Calculated properties

GeBr⁺ + O + 2e⁻ channel in electron ionization of gaseous GeOBr | PBE0-D3(BJ)//ωB97X-D3(BJ) (remark: not checked against measurements) | thermochemical threshold energy at 0 K: 11.35 eV
the reaction NH2* → NH* + H* on N-terminated ε-TaN(10-11) | RPBE//rev-vdW-DF2 (remark: not checked against measurements) | reaction energy (each species adsorbed separately): -0.55 eV
[Si(C₆H₄NO₂)(OH)₄]- (solvent: water), octahedral, singlet, ligand bound by 1 carboxyl O and 1 ring N; ligand, in any protonation state: picolinate | ωB97M-V/SMD//B3LYP-D4 with no outer waters | Wiberg bond order from Si to the ligand's carboxyl O: 0.39 | Wiberg bond order from Si to the ligand's ring N: 0.32 | lowest Wiberg bond order from Si to hydroxide: 0.59 | highest Wiberg bond order from Si to hydroxide: 0.60
low-density amorphous InGaZnO₄ (4.75 g/cm³) with one O atom replaced by N, defect charge 0, one N–Ga bond (1.88 Å) and two N–Zn bonds (1.92, 2.03 Å) | r2SCAN (remark: a learned potential made the glass) | Bader charge of that N: -1.14 e
N₂ on the clean, siloxane-closed (0001) surface of α-quartz SiO₂, non-dissociative adsorption, θ = 0.70 nm⁻² | rev-vdW-DF2//r2SCAN+rVV10 (remark: not checked against measurements) | adsorption energy (negative if bound): -0.11 eV
reaction Al(CH3)(Cp)* → Al(CH3)* + (Cp)* on Al-terminated θ-CuAl2(001) | optB88-vdW//rev-vdW-DF2 (remark: this method puts whole depositions too far uphill; a bond is so stretched that an adsorbate may be little more than its pieces) | reaction energy (each species adsorbed separately): -0.08 eV
gas-phase dissociation MoCpCl(CO)3⁺ → MoCl(CO)3 + Cp⁺ | ωB97M-V//ωB97X-D3(BJ) (remark: not checked against measurements) | dissociation energy at 0 K: 4.43 eV
aqueous conversion of [Ni(SO4)(OH)(H2O)4]⁻ (octahedral, triplet, ligand bound by 1 sulfuryl O) to [Ni(SO4)(OH)(H2O)3]⁻ (octahedral, triplet, ligand bound by 2 sulfuryl O), balanced by liquid water; ligand, in any protonation state: sulfate | ωB97M-V/SMD//B3LYP-D4 with no outer waters (remark: not checked against measurements) | standard Gibbs energy change at 25 °C: 1.5 kJ/mol
amorphous multicomponent oxide with In, Ga and Zn cations in a mole ratio of 2:1:2, O atom (bonded to 3 In and 1 Ga; to 3 In without the defect; 3.12 Å from the defect) at an O vacancy holding one H (charge -1; as H on metal; the missing O was bonded to 3 In and 1 Ga; nearest metals Ga at 1.6 Å, In at 2.2 Å, In at 2.4 Å, In at 2.5 Å and Ga at 3.4 Å) | r2SCAN (remark: such values missed their lab check; a learned potential made the glass; it may ionize in a larger cell; metals trap two of the electrons, and in HSE06 such forms are almost never as stable as charge +1; includes a lasting rearrangement of the glass) | quadrupole coupling C_Q of ¹⁷O: 3.63 MHz | field-gradient asymmetry η: 0.38
polar orthorhombic ZrO₂ with Ce substituting for 6.25% of the cations, (111)-oriented film at -1% epitaxial strain, biaxial, one Zr₃₀Ce₂O₆₄ special quasirandom structure, uniform switching through the t-phase | r2SCAN+rVV10 (remark: this method missed its lab check; real films switch at far lower fields) | intrinsic coercive field from the path's steepest slope (forward): 8.0 MV/cm | intrinsic coercive field from the path's steepest slope (backward): 8.4 MV/cm
gas-phase dissociative electron attachment e⁻ + TiCl(OMe) → Ti(OMe) + Cl⁻ | PBE0-D3(BJ)//ωB97X-D3(BJ) (remark: not checked against measurements; a ground state's spin is unsure) | thermochemical threshold energy at 0 K: 1.69 eV
clean TiN(100), reaction [C2F3O2]* + Ru(tmm)(CO)3 → [C2F3O2]Ru(tmm)(CO)2* + CO (Ru(tmm)(CO)3 = tricarbonyl(trimethylenemethane)ruthenium) at a full inhibitor layer of CF3COOH (bound by CF3COOH → C2O2F3* + ½ H2; 5.6 per nm²), less one molecule per cell,, 1.78 nm² surface unit cell | r2SCAN+rVV10 (remark: not checked against measurements; from a constrained structure, not a true saddle) | transition-state energy (relative to the separated reactants): 4.52 eV
cyclo[CH(O)CH₂CH₂CHCHCH]* → cyclo[CH(O)CH₂CHCHCHCH]* + H* on Ru(101̄5) | harmonic transition-state theory on RPBE//rev-vdW-DF2 | log10 of the forward rate constant in s⁻¹ (200 °C): 10.9 | log10 of the forward rate constant in s⁻¹ (300 °C): 11.3 | log10 of the forward rate constant in s⁻¹ (400 °C): 11.6 | log10 of the backward rate constant in s⁻¹ (300 °C, per site at unit coverages): 7.4
Ag adatom on free-standing h-BN monolayer containing a four-atom nanopore (one N and its three nearest neighbours) with one H attached to each of its 6 rim atoms | rev-vdW-DF2 on r2SCAN+rVV10 geometries (remark: the same calculation in r2SCAN+rVV10 missed its lab check) | binding energy (at its deepest site, against the free atom, positive if bound): 0.24 eV | energy relative to the free atom (at the transition state for passing through): 0.96 eV | energy relative to an adatom on the pristine sheet (at its deepest site): -0.07 eV | energy relative to an adatom on the pristine sheet (at the transition state for passing through): 1.14 eV
Zn_1 on bare monoclinic ZrO₂(1̄11) | r2SCAN+rVV10 (remark: this method missed its lab check on metal adatoms) | adsorption energy from the free atom (negative if bound): -0.495 eV
Cu₂O(100) with a bridging OH density of 5.6 nm⁻², as a model of the native oxide on Cu, reaction O-H* + Mo(C6H6)2 → O-Mo(C6H6)(C6H6·H)*, 1.43 nm² surface unit cell | optB88-vdW//r2SCAN+rVV10 (remark: r2SCAN+rVV10 missed its lab check on barriers; a lower path may exist) | activation barrier (from the adsorbed state): 1.54 eV
amorphous phase of Si₄O₅N₂, one CO2 molecule, lowest-energy interstitial site of one cell, centre 2.87 Å from the nearest pristine host atom, shortest contact with the host C···O 2.86 Å | r2SCAN on r2SCAN+rVV10 geometries (remark: not checked against measurements; a learned potential made the glass; for the intact gas, which may also react with the glass) | solution energy (from the free gas, negative if bound): -0.19 eV
amorphous multicomponent oxide with In, Ga and Zn cations in a mole ratio of 2:1:1, Zn atom (bonded to 4 O at 1.93 to 2.03 Å), quenched structure 1, no defects | r2SCAN with semicore states (remark: such values missed their lab check; a learned potential made the glass) | quadrupole coupling C_Q of ⁶⁷Zn: -16.3 MHz
MoO₂Cl₂* → MoO₂Cl* + Cl* on O-precovered, Si-terminated tetragonal MoSi₂(112) (12.1 O/nm²), 1.24 nm² surface supercell | harmonic transition-state theory on RPBE//rev-vdW-DF2 (remark: the surface itself rearranges; the layer rearranges into a higher form than its reference, and a lower one may exist; the layer has a lower arrangement that the search missed; the saddle has no imaginary mode on a rigid slab; may include a further rebuilding of the surface; DFT didn't follow the whole path) | log10 of the backward rate constant in s⁻¹ (300 °C, per site at unit coverages): -3.0
the reaction MoO2Br2* → MoOBr2* + O* on Mo(110) precovered with 3.6 Br per nm², 1.12 nm² cell | harmonic transition-state theory on rev-vdW-DF2 (remark: this method missed its lab check on clean surfaces' barriers; the layer rearranges into a higher form than its reference, and a lower one may exist; it may split as it lands; may be too fast, as any rise to the separated fragments isn't counted) | log10 of the forward rate constant in s⁻¹ (200 °C): 5.4 | log10 of the forward rate constant in s⁻¹ (300 °C): 6.7 | log10 of the forward rate constant in s⁻¹ (400 °C): 7.7
aqueous cleavage of the Si-Ge bond of Si(OSiH3)2(GeH3)-GeH3 (a cluster model of SiGe under its native oxide) by F⁻, plus 3 explicit H2O, etchant conc. 1 M, proceeding associatively | PBE0-D3(BJ)/SMD//B3LYP-D4 (remark: this method missed its lab check; in ωB97M-V/SMD it lies below a neighboring minimum, so is no barrier from that side) | Gibbs energy of the first transition state relative to the separated reactants (Si-F forms, 25 °C): 42.8 kJ/mol | Gibbs energy of the third transition state relative to the separated reactants (Si-O forms, 25 °C): 51.7 kJ/mol | Gibbs energy of the fourth transition state relative to the separated reactants (H transfer, 25 °C): 44.5 kJ/mol
initially bare GaN(10-10), after adsorbing 4.1 HCl per nm², 0.99 nm² cell | HSE06//r2SCAN+rVV10 | highest occupied level of the slab's upper half (relative to vacuum): -7.84 eV | lowest unoccupied level of the slab's upper half (relative to vacuum): -3.82 eV
bare α-Al2O3(0001), Si atom (in H8NSi3; bonded to 3 H and N; one of 2 alike) of reacted trisilylamine (split into H8NSi3 (on Al and O) and H (on Al)), coverage 0.73 per nm² | HSE06 ΔSCF on r2SCAN+rVV10 geometries (remark: not checked against measurements; other products may be lower) | core-level Si 2p3/2 binding-energy shift (relative to Si bonded to 3 H and N in gaseous SiH3(NSi2H6)): -1.46 eV
W_Ga defect near the interface between amorphous Al₂O₃ and the amorphous InGaZnO₄ beneath it, depth in a-InGaZnO₄ = 2.4 Å, relative to interface 1 | r2SCAN (remark: one site in one model; one charge is only metastable; the glass itself may hold the carrier; the same calculation in HSE06 missed its lab check) | transition level above valence band of amorphous InGaZnO4 (+3/+2): 2.09 eV
HfO₂:Sr (Pca2₁, 3.12% cation-site substitution, 1.56% of O sites vacant for charge balance), (001)-oriented film, ε = -1% (biaxial), one Hf₃₁SrO₆₃ special quasirandom structure, monodomain, x1 along the long cell axis, x3 along P referenced to fluorite | r2SCAN (remark: not checked against measurements) | piezoelectric constant e33: -0.97 C/m² | piezoelectric constant e31: -1.26 C/m² | piezoelectric constant e32: -1.49 C/m² | piezoelectric constant e15: -0.17 C/m² | piezoelectric constant e24: 0.61 C/m²
Ge in Fd-3m, recoiling Ge atom, bonded to 4 Ge, 144-atom cell at 0 K, kicked along [-1 -0.48 0.9], 16° from pointing at a bonded neighbour, on a line that passes 0.7 Å from the Ge atom 2.4 Å ahead, one trajectory after a recoil of 13.1 eV | HSE06 on r2SCAN geometries (remark: not checked against measurements) | energy stored in the relaxed damage: 6.38 eV
the reaction CHC* + O* → C2* + OH* on Ir(111) | rev-vdW-DF2 (remark: not checked against measurements) | reaction energy (each species adsorbed separately): 0.95 eV
β-Ga2O3 in C2/m, Rh on Ga's site, in its lowest form at each charge | DD-r2SCAN (remark: not checked against measurements) | lowest principal value of the elastic dipole (positive if it expands the crystal) (charge 0): 1.6 eV | middle principal value of the elastic dipole (positive if it expands the crystal) (charge 0): 3.5 eV | highest principal value of the elastic dipole (positive if it expands the crystal) (charge 0): 3.9 eV
gas-phase dissociative ionization e⁻ + Ru(PhEt)(chd) → Ru(chd) + PhEt⁺ + 2 e⁻, PhEt: ethylbenzene, chd: 1,3-cyclohexadiene | B2GP-PLYP-D3(BJ)//ωB97X-D3(BJ) (remark: not checked against measurements) | thermochemical threshold energy at 0 K: 12.29 eV
missing oxygen atom in amorphous In-Zn oxide with an In-to-Zn atomic ratio of 1:1, structure 5, 162 atoms per cell | DD-PBE0 (remark: a learned potential made the glass; not checked against measurements; corrected for the glass's own relaxation) | transition level below conduction band (+2/0, between each charge's most stable site): -0.17 eV
an O vacancy near the interface of Hf0.5Zr0.5O2/SiO2 on Si(001), 1.7 Å into the amorphous Hf0.5Zr0.5O2 from interface 2, the first interface of SiO2 with Hf0.5Zr0.5O2, total charge +1, reaction: H in the O vacancy → the vacancy + H on a nearby anion | r2SCAN + transition-state theory with a kT/h prefactor (remark: one path at one site in one model; not checked against measurements) | log10 of the zero-point-corrected forward rate per second (at 125 °C): -12.2 | log10 of the zero-point-corrected forward rate per second (at 400 °C): -1.7
the reaction SiH2CH3* → CH3* + SiH2* on Co/Si-terminated CoSi2(110) | RPBE//rev-vdW-DF2 (remark: not checked against measurements) | reaction energy (each species adsorbed separately): 0.44 eV